When Zn substituting for Ga in RhPtGa4 [P4/mmm] (1 in 16) is calculated with PET-OMAD-S (machine-learned potential), the substitution energy E_sub is 0.38 eV.
We ran r2SCAN on the Si(Bi) defect in Bi4Ge3O12 [No. 220] (site fraction 1/8) and found that its substitution energy E_sub is -0.76 eV.
We ran optB88-vdW on Au substituting for Sc in wolframite-type ScTaO4 [P2/c] (1 in 4) (remark: doubtful: it includes the strain energy of another functional's geometry) and found that its substitution energy E_sub is 11.47 eV.
When the Si(Tl) defect in KTlTe5 [No. 8] (site fraction 1/4) is calculated with r2SCAN, the substitution energy E_sub is 1.81 eV.
We ran PBEsol on the Zr(Hf) defect in HfTi4N5 [No. 139] (site fraction 1/5) and found that its substitution energy E_sub is 0.12 eV.
When the Cd(In) defect in Ag5In [No. 155] (site fraction 1/4) is calculated with PBEsol, the substitution energy E_sub is 0.04 eV.
We ran PBEsol on the Au(Si) defect (site 2 of 2) in SiO2 [No. 19] (site fraction 1/16) and found that its substitution energy E_sub is 11.59 eV.
We ran TPSS on the In(Ge) defect in GeO2 [No. 62] (site fraction 1/8) (remark: doubtful: it includes the strain energy of another functional's geometry) and found that its substitution energy E_sub is 2.66 eV.
We ran LDA on the Ge(As) defect (site 2 of 3) in Ga8PAs5Sb2 [No. 25] (site fraction 1/10) (remark: doubtful: it includes the strain energy of another functional's geometry) and found that its substitution energy E_sub is 0.96 eV.
We ran HSE06 on the Pb(As) defect in MnPd5As [No. 123] (site fraction 1/4) and found that its substitution energy E_sub is 1.71 eV.
When the Br(S) defect (site 1 of 2) in a sheet of ZrTiSnS6 (site fraction 1/24) is calculated with HSE06 (remark: doubtful: it includes the strain energy of another functional's geometry), the substitution energy E_sub is -0.41 eV.
When the S(Te) defect (site 1 of 2) in Y8Bi3SbTe4 [No. 166] (site fraction 1/8) is calculated with r²SCAN+D3(BJ), the substitution energy E_sub is -0.81 eV.
When the Pb(Ti) defect in NiAs-type TiSe (site fraction 1/18) is calculated with AM05 (remark: doubtful: it includes the strain energy of another functional's geometry), the substitution energy E_sub is 4.34 eV.
When the Zn(Tl) defect in BaTl2S2 [No. 166] (site fraction 1/14) is calculated with rVV10, the substitution energy E_sub is 0.94 eV.
When Bi substituting for Sb (site 5 of 7) in In4Al3Sb7 [Cm] (1 in 21) is calculated with AM05 (remark: doubtful: it includes the strain energy of another functional's geometry), the substitution energy E_sub is 0.36 eV.
When the Ta(Sc) defect in ScAl2 [No. 194] (site fraction 1/12) is calculated with r²SCAN+SOC, the substitution energy E_sub is 1.00 eV.
We ran PBEsol on the Ag(Ti) defect in Hf2Nb2TiC5 [No. 160] (site fraction 1/4) and found that its substitution energy E_sub is 7.48 eV.
When the Ti(Rh) defect (12-fold site) in Rh2Al5 [No. 194] (site fraction 1/8) is calculated with LDA (remark: doubtful: it includes the strain energy of another functional's geometry), the substitution energy E_sub is 2.69 eV.
When the Nb(Si) defect in Ta2Si [No. 140] (site fraction 1/8) is calculated with MACE-MPA-0 (machine-learned potential), the substitution energy E_sub is 3.06 eV.
We ran PBEsol on the Te(As) defect in a sheet of AsP3 (site fraction 1/12) and found that its substitution energy E_sub is 1.21 eV.
We ran optB88-vdW on the Sb(Ta) defect (site 2 of 2) in Ta3CrSe8 [No. 187] (site fraction 1/9) (remark: not the ground state; doubtful: it includes the strain energy of another functional's geometry) and found that its substitution energy E_sub is 3.26 eV.
When Mg substituting for Cu in Cu3NbS3Se [R3m] (1 in 12) is calculated with TM (remark: doubtful: it includes the strain energy of another functional's geometry), the substitution energy E_sub is -0.20 eV.
We ran MACE-MPA-0 (machine-learned potential) on the Pb(Ga) defect in L12 Fe3Ga [No. 221] (site fraction 1/8) and found that its substitution energy E_sub is 2.45 eV.
We ran HSE06 on the Ti(Ta) defect (site 2 of 3) in Ta6NbN7 [No. 6] (site fraction 1/12) and found that its substitution energy E_sub is -0.34 eV.